Calculated properties

HSE06 predicts that Ge on the Zn site (Ge_Zn) in zinc blende ZnS (energetically preferred configuration in each charge state) (remark: a charge isn't stable at this strain; not checked against measurements) has a change in defect formation energy at +1.5% volumetric strain under hydrostatic deformation, charge state +1, Fermi level at the VBM of -70 meV, a change in defect formation energy at +2% biaxial strain in the (001) plane for charge state +1, with the Fermi level at the VBM of 13 meV, a formation energy relative to the unstrained crystal at -1% strain under [110] uniaxial stress, charge +1, Fermi energy at the valence band edge of 59 meV and a formation energy relative to the unstrained crystal at +1% strain under [110] uniaxial stress, charge +1, Fermi energy at the valence band edge of 2 meV.